DFT results

With r2SCAN meta-GGA, we obtain for Cu at the (10-13)[1-210] symmetric tilt grain boundary in hcp Ru (substituting for Ru, 1.5 solute atoms per nm²) a smallest distance between an copper atom and any ruthenium atom of 2.50 Å, a copper solute charge by Bader partitioning of 0.05 e and a Δδn (normal expansion, relative to clean GB) of -0.02 Å. Calculations on the gas-phase addition MoOCl4 + HCl → Mo(OH)Cl5 with PW6B95-D3(BJ)//ωB97X-D3(BJ) (remark: not checked against measurements) yield a reaction enthalpy ΔHr (298 K) of 70.2 kJ/mol. Calculations on the etch step (*O)2Si(CH3)2 + HCl(g) → (*O)2SiCl(CH3) + CH4(g) (HCl replacing CH3) on a-SiO2 with 4.1 Si-CH3 groups/nm² (at the Si that starts bonded to O at 1.64, O at 1.65, C at 1.84 and C at 1.85 Å, whose 1.84 Å bond breaks, 1.45 nm² cell) with rev-vdW-DF2//r²SCAN+rVV10 (remark: not checked against measurements; one patch of a glass that a learned potential made; one site of one small amorphous model) yield a pre-reaction adsorption energy (negative = favorable) of -0.31 eV. With HSE06 on r²SCAN geometries, we obtain for an In atom (neighbours O at 2.08, 2.12, 2.21, 2.24, 2.28 and 2.31 Å; nearest metal In at 3.17 Å; 5.89 Å from the defect) at an O vacancy holding one H (charge 0; as H on metal; the missing O was bonded to 1 In, 1 Ga and 2 Zn; nearest metals Ga at 1.8 Å, Zn at 2.1 Å, In at 2.4 Å, Zn at 2.6 Å and Ga at 2.6 Å) in amorphous InGaZnO4 (cooled at 270 K/ps) (remark: not checked against measurements; a learned potential made the glass; this method's Ga and In couplings were 30 to 70% too small in two measured radicals; the isotropic part lacks core polarization; this form is never the stable one in HSE06) an a_iso(¹¹⁵In) of 45.4 MHz, a principal ¹¹⁵In hyperfine coupling constant of least magnitude of 43.7 MHz, an intermediate-magnitude principal value of the ¹¹⁵In hyperfine tensor of 44.0 MHz and a ¹¹⁵In hyperfine coupling tensor principal component (largest in magnitude) of 48.4 MHz. Calculations on a substitutional hafnium impurity at the molybdenum site in rhombohedral MoS2 with r²SCAN+rVV10 with HSE06 band edges (remark: a further charge may be stable) yield a highest thermodynamically stable charge state of 0.00 e and a lower limit of the stable charge states of -2 e. Calculations on adsorbed Cl atom on amorphous HfO2 (6.7 OH/nm²) (coverage 0.84 per nm²) with r²SCAN+rVV10 (remark: one small patch, and a learned potential made the glass) yield a total Bader charge summed over the adsorbate atoms, net of nuclear charge of -0.76 e, a vacuum level shift upon adsorption of 0.90 eV and a modulus of the adsorbate's Hirshfeld-projected spin magnetic moment of 0.00 μ_B. Calculations on the isolated neutral Tc–Bi diatomic system (lowest electronic state found, positive if the Bi end is positive) with scalar-relativistic r²SCAN yield a dipole moment with the atoms 0.4 Å apart of -3.59 D, a dipole moment with the atoms 0.45 Å apart of -3.14 D, a dipole moment with the atoms 0.5 Å apart of -6.08 D, a dipole moment with the atoms 0.6 Å apart of 3.43 D, a dipole moment with the atoms 0.7 Å apart of 2.95 D and a dipole moment with the atoms 0.8 Å apart of 2.84 D. As measured, Mo (Im-3m) has a work function of 4.53 eV (one particular crystal face). With DFT (PBEsol), we obtain for the cubic Mo(433) surface (Im-3m) (unreconstructed, vicinal to (211)) (remark: not checked against measurements) a vacuum work function of 4.0 eV. Calculations on an interface-adjacent O vacancy in the SiO2/4H-SiC(1-100) heterostructure (0.3 Å into the amorphous SiO2 from interface 2, at a site bonded to 2 Si) with TASK (remark: one site in one model; one charge is only metastable; the same calculation in HSE06 missed its lab check) yield a defect level (+2/+1) above EV of 4H-SiC of -0.14 eV, a defect level (+2/0) above EV of 4H-SiC of -0.19 eV and a defect level (+1/0) above EV of 4H-SiC of -0.23 eV. With HSE06 on r²SCAN geometries, we obtain for an In atom (bonded to 6 O at 2.13 to 2.36 Å) in amorphous In-Ga-Zn-O (In:Ga:Zn = 1:1:4) (defect-free, quenched sample 4) (remark: such values missed their lab check, which had only other elements; a learned potential made the glass) a C_Q (e²qQ/h) of ¹¹⁵In of -205 MHz. Calculations on SiCl4 adsorbed on GaN(0001), with NH2 on three in four of the top Ga atoms and NH3 on the rest (coverage 0.95 per nm², reacted: split into SiNH2Cl3 (with NH2 from the surface, unbound) and Cl (on Ga), 1 Si-Cl bond opened) with ωB97M-V//r²SCAN+rVV10 (remark: not checked against measurements; the slab has an unscreened polarization field; other products may be lower) yield a reactive adsorption energy relative to the gas-phase molecule (negative = exothermic) of -1.65 eV. With PBEsol ΔSCF on HSE06 geometries, we obtain for an In atom (bonded to 3 As at 2.67 to 2.72 Å and 1 In at 3.08 Å; 2.2 Å from the defect's centre; 6.1 Å into the In0.5Ga0.5As from the interface) at an As vacancy (charge +1; 4.8 Å into the In0.5Ga0.5As from the interface) in a stack of Al2O3 on In0.5Ga0.5As(001) (cation-term.) (remark: atoms' shifts narrowly missed their lab check; one small model of the interface; the alloy is an ordered stand-in) an In 3d core-level shift relative to the same atom in the defect-free structure of 0.13 eV, an In 3d chemical shift due to initial-state effects, relative to the same atom in the defect-free system of 0.25 eV and a final-state contribution to the In 3d core-level shift relative to the same atom without the defect of -0.12 eV. Calculations on the product complex of the gas-phase ligand exchange HfCl4 + Al(CH3)3 → Hf(CH3)Cl3 + Al(CH3)2Cl (singlet) with PW6B95-D3(BJ)//ωB97X-D3(BJ) (remark: not checked against measurements) yield a ΔH_298 with respect to the isolated reactants of -79.2 kJ/mol. With ωB97X-D3(BJ), we obtain for gaseous Ti(NH2)2⁻ (doublet, anion of: diamidotitanium) a net Hirshfeld charge on the Ti atom of -0.32 e, a Hirshfeld q(NH2) per ligand of -0.34 e, a Hirshfeld ρs(Ti) of 1.04 and a Hirshfeld spin on each NH2 group of -0.02. Calculations on the band of the skeletal bend at N bonded to two C and Si (mixed with the motion of the slab's own bonds; the higher in wavenumber of 2 such; one mode per cell) at the reacting site after the step Hf(NEtMe)4 → Hf(NEtMe)3* + NEtMe* on pristine Si(100) in the p(2×2) asymmetric-dimer structure (1.2 nm² cell) with r²SCAN+rVV10 (remark: the product may have lower forms; less sure, as it couples to atoms that were held) yield a fraction of the band's vibrational character from the assigned motion of 19 %. Calculations on diffusion of the Si vacancy in bulk C11b WSi2 with RPBE (remark: not checked against measurements) yield an Em of 0.62 eV.